Crystal; Space group; System; Functional; Remark; Result
CaScO(AsO4); #15; (100) slab, O-terminated, with O and CaScOAs beneath; DFT (r2SCAN); -; surface energy 0.53 J/m²
HfS3; P21/m; neutral S vacancy, site 2e at 0.03 0.25 0.83, S-rich; r2SCAN+rVV10; -; "unrelaxed formation energy 1.29 eV; change of net moment 0.0 μB"
AgMnS2(110) surface; #12; S-terminated, with AgMn beneath; DFT (r2SCAN); -; moment within spheres of topmost atoms (Mn) 3.61 μB
Sr2CoScAsO3; #129; dilute Ta impurity; DFT (r2SCAN); it replaces Sc; "heat of solution at saturation 1.47 eV; change of volume -3.6 Å³ per solute atom"
ordered W0.5Mo0.5O3(010) surface; #38; terminated by half a layer of O, with WMoO2 beneath; DFT (r2SCAN); -; outer atoms move out from slab middle (O) -0.05 Å
La2Rh2CuGe3; Amm2; (001) surface, ending in Ge over 2 Rh, Ge and La and, on the other side, ending in La over Ge and Cu; DFT (r2SCAN); -; "mean surface energy 1.18 J/m²; mean tensile surface stress averaged over directions 0.6 N/m"
Ca3Zn3Te2O12 garnet; -; Li(Ca); r2SCAN with HSE06 band edges; further charges may be stable; "transition level above valence band (0/-1) 1.26 eV; transition level below conduction band (0/-1) 2.97 eV"
Y4N2S3; Pnnm; interstitial H; hybrid DFT (HSE06); -; "transition level above valence band (+1/-1) 1.93 eV; transition level below conduction band (+1/-1) 0.19 eV"
3R-CaSi2(10-11) surface; #166; Si-terminated, with Ca beneath; DFT (r2SCAN); -; tensile surface stress averaged over directions 0.5 N/m
Rb2UF6(010) surface; #63; terminated by 2 F, with 2 Rb beneath, from the bulk band edges; hybrid DFT (HSE06); -; ionization potential 5.24 eV
NiCoAsO6(2-1-12) surface; #163; terminated by half a layer of NiO2, with 2 O beneath; DFT (r2SCAN); -; work function 6.91 eV
bixbyite In2O3; -; interstitial helium (He(i)) diffusion, q=0; RPA+ on r2SCAN's orbitals; this method missed its lab check; migration barrier (in all three dimensions) 0.97 eV
fluorite-type CaF2; -; Vac(Ca)-mediated Na(Ca) diffusion, q=-3; DFT (r2SCAN); The guest and the vacancy have formal charges of one sign, so they may repel, and be kept together only by the definition; "migration barrier (in all three dimensions) 1.95 eV; top of the highest hop in which the guest moves 1.44 eV"
D019 Ti3In(10-11) surface; -; TiIn-terminated, with 2 Ti beneath; DFT (r2SCAN); -; "outer atoms move out from slab middle (In) 0.04 Å; outer atoms move out from slab middle (Ti) -0.18 Å"
β-TeO2; Pbca; (010) surface, ending in O over Te, O and O, from the bulk band edges; r2SCAN+rVV10; -; ionization potential 7.18 eV
Y2O3; Ia-3; Ga migration by the interstitial mechanism, bixbyite, charge +3; DFT (r2SCAN); -; migration barrier (in all three dimensions) 1.34 eV
Sr2Mn2O5; Pbam; (110) surface, ending in MnO over Sr; r2SCAN+U; -; "filled surface states above valence top 0.40 eV; empty surface states below conduction bottom 0.91 eV; tensile surface stress averaged over directions 1.3 N/m"
zinc-blende MgS; -; S(i); r2SCAN with HSE06 band edges; -; "zero phonon line (hole capture at charge -2) 3.46 eV; relaxation energy (hole capture at charge -2) 0.82 eV; mean phonon energy (hole capture at charge -2) 34 meV; lower bound on the Huang Rhys factor (hole capture at charge -2) 24.4; classical barrier to nonradiative capture (hole capture at charge -2) 2.12 eV; emission peak if radiative (hole capture at charge -2) 2.64 eV"
Ga7BN8(001) surface; #8; N-terminated, with Ga2N beneath and, on the other side, GaBN2-terminated, with Ga2N2 beneath; DFT (r2SCAN); -; "mean surface energy 1.54 J/m²; empty surface states below conduction bottom 0.29 eV; mean tensile surface stress averaged over directions -1.0 N/m"
Sr4AlNbO8; P21/c; Al vacancy, in the growth that favours it most; r2SCAN with HSE06 band edges; further charges may be stable; "formation energy with Fermi level at valence band top (charge +1) 1.49 eV; formation energy with Fermi level at valence band top (charge 0) 3.02 eV; formation energy with Fermi level at valence band top (charge -1) 4.87 eV; formation energy with Fermi level at valence band top (charge -2) 7.20 eV; formation energy with Fermi level at valence band top (charge -3) 8.89 eV"
BaCu2GeS4; #152; Co(Cu); r2SCAN with HSE06 band edges; further charges may be stable; emission width at 300 K (electron capture at charge +1) 0.27 eV
CdGa4As4S; #160; C(As), site 3a at 0 0 0.25; DD-RSH-CAM; -; "transition level above valence band (0/-1) 0.04 eV; transition level below conduction band (0/-1) 1.39 eV"
YIrIn5(001) surface; #123; terminated by half a layer of Ir, with 2 In beneath; DFT (r2SCAN); -; surface energy 1.02 J/m²
C14H8AgN5(13-1) surface; #15; NH-terminated, with H, H, NH and 2 H beneath, from the bulk band edges; hybrid DFT (HSE06); -; ionization potential 6.17 eV
Ba2CaWN4; Fddd; (001) surface, ending in Ba over Ca; DFT (r2SCAN); -; theoretical gap at face 1.46 eV
AgTiO(AsO4); C2/c; (11-1) surface, ending in Ag over O, from the bulk band edges; DFT (r2SCAN); -; electron affinity 5.04 eV
Sc2S3; #12; Vac(S), site 4i at 0.26 0 0.76, in the growth that favours it most; r2SCAN with HSE06 band edges; further charges may be stable; formation energy with Fermi level in mid gap 0.72 eV
Ir3Si5; P21/c; (010) surface, ending in Si over half a plane of Ir2Si2 and 2 Ir, from the bulk band edges; DFT (r2SCAN); -; ionization potential 5.11 eV
Sr2YAg5S6; C2/m; Y vacancy, in the growth that favours it most; r2SCAN with HSE06 band edges; further charges may be stable; "formation energy with Fermi level at valence band top (charge +1) 2.01 eV; formation energy with Fermi level at valence band top (charge 0) 2.87 eV; formation energy with Fermi level at valence band top (charge -1) 2.94 eV; formation energy with Fermi level at valence band top (charge -3) 4.06 eV"
Ag2Mo2O7; P-1; O vacancy, site 2i at 0.17 0.05 0.67; r2SCAN with HSE06 band edges; further charges may be stable; "transition level above valence band (+2/+1) 1.83 eV; transition level below conduction band (+2/+1) 1.25 eV"
Cu2GaAlSe4(102) surface; #121; Cu2GaAlSe4-terminated, with Cu2GaAlSe4 beneath; DFT (r2SCAN); -; surface energy 0.44 J/m²
Tm2NiSn6; Cmmm; (110) surface, ending in Sn over Tm; DFT (r2SCAN); -; outer atoms move out from slab middle (Sn) -0.05 Å